{"formula": "I₂PSbZn₂", "sg": "Pm", "xc": "PBEsol+D3", "formation energy referenced to the Cmcm phases of ZnSbI and ZnPI [meV/atom]": 19.67}